Computed values

According to B3LYP, YScGaN3 [No. 156] has a calculated smallest direct gap of 3.428 eV.